Computed values

compound; system; functional; Bader charge of Hf (ground state) [e]; Bader charge of Hf (with the core hole, counting its charge) [e]
hydroxylated monoclinic HfO2(-111), with 2.3 terminal OH and 2.3 bridging OH per nm²; "surface Hf atom (bonded to 6 O, and to S of the adsorbate; 1.8 Å below the adsorbate-free surface's top heavy atom) beside intact adsorbed PhSH, coverage 0.76 per nm²"; r²SCAN on r²SCAN+rVV10 geometries; 2.62; 2.73